Computed values

the gas-phase reaction BiCl2(OEt) → BiCl2 + OEt
functional: CCSD(T)//PBE0-D3(BJ)
remark: not checked against measurements
BDE at 298 K: 263.2 kJ mol⁻¹

amorphous phase of In-Ga-Zn-O with 1:3:6 cation stoichiometry, In atom (neighbours O at 2.09, 2.11, 2.13, 2.16 and 2.27 Å; nearest metal Ga at 2.94 Å; 3.9 Å from the defect) at an O vacancy (charge +1; the missing O was bonded to 2 Ga and 1 Zn; nearest metals Ga at 1.5 Å, Ga at 1.6 Å, Zn at 3.0 Å, Zn at 3.1 Å and Zn at 3.5 Å)
functional: HSE06 on r2SCAN geometries
remark: a learned potential made the glass; this form is never the stable one in HSE06
s-projected atomic spin population (PAW sphere): 0.005 electrons
p-orbital spin population in the atom's PAW sphere: 0.002 electrons
atomic d spin population ρ_d within the PAW radius: 0.001 electrons

bare bixbyite In2O3(111) surface, reaction InCl3* + DME(g) → InCl3(DME)* (DME = 1,2-dimethoxyethane) at a top In atom (originally bonded to 5 O), 1.78 nm² supercell
functional: HSE06-D3(BJ)//r2SCAN+rVV10
remark: not checked against measurements; a state may be metastable; the last uptake includes an O atom's return to its site
reaction energy for uptake of the ligand: -1.10 eV

InGaZnO4 (R3m) with Ge on 25% of the Ga sites (3.1×10²¹ cm⁻³), crystal with Ga and Zn in separate layers, periodic array of neutral dopants, at the undoped r2SCAN lattice, no spin-orbit coupling
functional: TASK on r2SCAN geometries
remark: not checked against measurements
zone-folding-corrected Fermi velocity ratio v_F(doped)/v_F(undoped band): 1.02
Bloch character of the unfolded band at the Fermi energy: 91 %
Ge character of the band at the Fermi surface: 12 %
percentage contribution of the replaced atom to the undoped band at the Fermi level: 4.8 %

SiO2/Al0.25Ga0.75N stack with interfaces on the polar Al0.25Ga0.75N faces, N atom (bonded to 4 Ga at 1.94 to 2.06 Å; 0.6 Å into the Al0.25Ga0.75N from the interface at the N face (000-1) of Al0.25Ga0.75N) in a stack
functional: PBEsol ΔSCF on HSE06 geometries
remark: atoms' shifts narrowly missed their lab check; one small model of the interface
ΔE_B(N 1s) referenced to the average line position inside the Al0.25Ga0.75N: 0.34 eV
ΔE_B(N 1s, initial state) relative to the Al0.25Ga0.75N interior mean: 0.37 eV
final-state contribution to the N 1s core-level shift relative to the mean line inside the Al0.25Ga0.75N: -0.03 eV

polar o-phase (Pca21) Hf0.5Zr0.5O2 (001) film with 6 layers of metal ions and vacuum on both sides, polar axis c, Hf and Zr in alternate planes, at -3% biaxial strain, with 1 × (OH⁻ added on the positive face and H⁺ added on the negative face) per 25 Å² cell
functional: r2SCAN+rVV10
remark: the same calculation in HSE06 missed its lab check; sensitive to the arrangement of H; the k-mesh can miss a band edge
ionization energy from the bulk VBM at the positive polar surface: 6.67 eV
bulk-based ionization potential (IP) of the negative polar face: 7.30 eV

electron-impact cracking of WCl5(C2H4) gas to WCl5⁺ + C2H4 + 2e⁻
functional: PBE0-D3(BJ)//ωB97X-D3(BJ)
remark: not checked against measurements
thermodynamic energy threshold E_thr at 0 K: 8.91 eV

cleavage of the Ga–N bond by H3PO4 in water for the GaCl2(H2O)-NH2 cluster model of GaN, 3 added explicit waters, c(etchant) = 1 mol/L, via initial addition of the new group to the metal
functional: ωB97M-V/SMD//B3LYP-D4
remark: this method missed its lab check; includes the metal's uptake of water; the metal may hold too few waters
G_rel of the reactant complex (RC) at 25 °C, with the infinitely separated reactants set to zero: 22.9 kJ mol⁻¹
relative free energy of the pre-cleavage intermediate carrying a new non-aqua ligand on the metal (25 °C, sum of isolated reactants set to zero): -7.5 kJ mol⁻¹
ΔG of TS2 vs. separated reactants (Ga–N cleavage, 25 °C): 51.9 kJ mol⁻¹
Gibbs free energy of the product complex relative to the separated reactants at 25 °C: -14.0 kJ mol⁻¹

c-Si, Sb substitutional adjacent to a Cl interstitial defect, N↑ − N↓ equivalent to 1 μB at q = +1 and 0 μB at q = 0, higher-lying local minimum at q = +1
functional: DD-r2SCAN
remark: it has rearranged away from the named sites; one charge is never the lowest (negative U); the pair isn't bound at some charges; other motions may carry the capture; such barriers missed their lab check, and real ones can be far lower
hole capture barrier from Marcus theory (initial charge state 0): 0.13 eV

CaAg2Ge2 in #139, cell and coordinates from the r²SCAN meta-GGA
functional: r2SCAN + Boltzmann transport with a constant relaxation time
remark: this method missed its lab check on Hall coefficients for a constant mean free path; the mean Hall coefficient's sign depends on the scattering that is assumed
ordinary R_H at 295 K (H ∥ a, low-field limit, negative if electron-like): -1.29 ×10⁻¹⁰ m³/C
ordinary weak-field Hall coefficient at 295 K with the field along the c axis (negative for electron-like carriers): -0.485 ×10⁻¹⁰ m³/C
ordinary Hall coefficient R_0 in the weak-field limit at 295 K, averaged over directions (negative for electron-like carriers): -1.02 ×10⁻¹⁰ m³/C

free pair of neutral sulfur atoms, lowest-lying state found, central collision (b = 0), energy in the centre-of-mass frame
functional: scalar-relativistic r2SCAN
remark: not checked against measurements
closest-approach distance at 1000 eV: 0.4286 Å
closest-approach distance at 3000 eV: 0.2636 Å

a-InGaZnO4 (cooling rate 3 K/ps), O atom (bonded to 3 In and 1 Ga; 3.81 Å from the defect) at an O vacancy holding one H (charge -1; as H on metal; the missing O was bonded to 3 Ga; nearest metals Ga at 1.9 Å, Ga at 2.4 Å, Ga at 2.5 Å, Ga at 2.7 Å and Zn at 3.4 Å)
functional: LAK on r2SCAN geometries
remark: such values missed their lab check; a learned potential made the glass; it may ionize in a larger cell; metals trap two of the electrons, and in HSE06 such forms are almost never as stable as charge +1; the sign means little, as η is near 1
NQCC C_Q for ¹⁷O: -2.70 MHz

monoclinic HfO2 in P21/c, F on O's site next to interstitial H, on the O site with 3 Hf neighbours at a mean 2.08 Å, net spin 1 μB at charge +1 and 0 μB at charge 0, in a metastable form at charge 0
functional: DD-r2SCAN
remark: one charge is never the lowest (negative U); a lower electronic state was found; such values missed their lab check
Franck–Condon relaxation energy in charge state +1 after a vertical transition from charge state 0: 0.84 eV
HR factor, q = +1, starting at the q = 0 geometry: 23
ħω_eff, charge state q = +1, along the +1/0 configuration coordinate: 29 meV
Franck–Condon relaxation energy in charge state 0 after a vertical transition from charge state +1: 0.62 eV
HR factor, q = 0, starting at the q = +1 geometry: 16
ħω_eff, charge state q = 0, along the +1/0 configuration coordinate: 28 meV

substitutional Pt atom in the top layer of Cu(100)
functional: RPBE on rescaled rev-vdW-DF2 geometries
remark: the same calculation in rev-vdW-DF2 missed its lab check on pure metals
substitution energy of Pt for Cu relative to bulk Pt and bulk Cu: -0.43 eV
segregation energy ΔE_seg referenced to a like site 5.4 Å beneath the surface (negative values favour this site): 0.18 eV

atomic H adsorbed on TiN(111), with a full layer of O in the places of the next N, θ = 1.08 nm⁻²
functional: rev-vdW-DF2
remark: an idealized termination
shortest H_ads–O_surf bond distance: 0.97 Å

the (11-27)[1-100] symmetric tilt grain boundary in hcp Ru
functional: r2SCAN + Landauer transport
remark: this method missed its lab check; may not be converged
ASR (area-specific resistance): 0.739 fΩ m²
R̄: 56.5 %
Landauer conductance per unit cross-sectional area: 0.7647 ×10¹⁵ S/m²

amorphous Ta2O5 film surface with an areal OH density of 4.7/nm², reaction Hf(NMe2)4 → Hf(NMe2)3* + NMe2* (Hf(NMe2)4 = tetrakis(dimethylamido)hafnium), surface cell area 1.27 nm²
functional: HSE06-D3(BJ)//r2SCAN+rVV10
remark: r2SCAN+rVV10 missed its lab check on barriers; crowded by its periodic images; one patch of a glass that a learned potential made; the slab has a lower form
energy barrier with respect to the adsorbed state: 0.15 eV
E_TS − E(separated reactants): -2.02 eV

wurtzite GaN in #186, Ge substituting for N, total magnetic moment 2 μB for q = +1 and 1 μB for q = 0
functional: DFT-HSE06
remark: such energies were too low in their lab check
photon energy of vertical emission on electron capture at charge +1, if radiative: 1.32 eV
vertical photoionisation energy for electron release from charge state 0: 2.40 eV
vertical transition energy for radiative hole capture, initial charge state 0: 0.81 eV
vertical photoionization energy for hole emission from charge state +1: 1.89 eV

decomposition of adsorbed Al(N(CH3)2)Br2 to adsorbed AlBr2 and N(CH3)2 on aluminum-terminated Al3Ti(110)
functional: rev-vdW-DF2
remark: this method puts whole depositions too far uphill
ΔE of reaction with adsorbates at infinite separation: 0.25 eV

ZrO2 in the tetragonal P42/nmc phase with 18.8% germanium substitution on the cation sublattice, unstressed, disorder represented by a single Zr26Ge6O64 quasirandom cell
functional: DFT-PBEsol
remark: the same calculation in r2SCAN+rVV10 missed its lab check
mean static relative permittivity at constant strain: 33.6
minimum principal static dielectric constant (clamped, constant strain): 20.0
ε_2^S (static, ε_1^S ≤ ε_2^S ≤ ε_3^S, principal values): 38.9
greatest principal value of the static relative permittivity tensor at zero strain change: 41.8

C in Fd-3m, interstitial Fe, charge -1, 1 unpaired electron, no free-carrier scattering
functional: PBEsol (partly with r2SCAN force constants) + T-matrix and Boltzmann transport
remark: the same calculation in r2SCAN missed its lab check on dopants that give free carriers; leaves out scattering by the defect's spin or reorientation; rough, as it's largely extrapolated to long waves; rough, as its spin state depends on the k-points; sensitive to a small gap between the defect's levels
300 K lattice thermal conductivity at a defect density of 1E21 cm-3: 79.0 W/m-K

third intermediate in the aqueous cleavage of the Mo-O bond of MoO2(OH)-OMoO2OH (a cluster model of MoO3) by two HF, 3 further explicit waters, etchant at 1 mol/L, its parts already together, a path on which the metal first binds the new group; at this point: with the bond whole and a new group other than water on the metal
functional: B3LYP-D4/C-PCM
interatomic distance r(Mo-O) for the bond to the departing group: 2.410 Å

RhAl in Pm-3m, free-standing 0.63 nm thick (110) film, 3 atomic layers, with 8 O atoms/nm² adsorbed in an ordered layer on the top face
functional: PBEsol on rescaled r2SCAN geometries
remark: not checked against measurements
[E(slab + n O) − E(slab) − (n/2) E(O2)]/n without ZPE: -3.00 eV

gaseous MoFCl3⁺, cation of: trichlorofluoromolybdenum
functional: ωB97M-V//ωB97X-D3(BJ)
ground-state spin multiplicity (2S + 1): 2